clean NiSi(010) surface (indexed in Pnma with b as the shortest axis), surface Si atom (bonded to 4 Ni and Si, and to Al of the adsorbate; 0.1 Å above the adsorbate-free surface's top heavy atom; one of 2 alike) beside reacted AlMeCl2 (split into AlCl2 (on Ni and Si) and CH3 (on Si)), adsorbate coverage of 0.89 per nm² / r²SCAN+rVV10 (remark: the thin slab distorts; the surface is metastable, as it has a lower form; other products may be lower) / shortest bond length Si-Ni: 2.33 Å / longest bond length Si-Ni: 2.47 Å / bond length Si-Si: 2.44 Å / bond length Si-Al (to the adsorbate): 2.45 Å